Simulation summary

A (1 1 2) slab of BaSnS3 [Pnma] (terminated by half a plane of S, with half a plane of S and 2 S beneath, from the bulk band edges) was studied in r²SCAN+rVV10, where its electron affinity χ equals 4.63 eV.